Compound, System, Theory, Remark, Final-state relaxation term in BE(N 1s) − BE(substrate N 1s) [eV]
"AlN(0001), with NH2 on three in four of the top Al atoms and NH3 on the rest", "surface N atom (bonded to 2 H and Al, and to Hf of the adsorbate; donating 2 H bonds to N; 0.1 Å below the adsorbate-free surface's top heavy atom; one of 3 alike) beside intact adsorbed HfCl4, coverage 1.00 per nm²", r2SCAN ΔSCF on r2SCAN+rVV10 geometries, "its lab check passed, but had no case like this; the slab has an unscreened polarization field", 0.77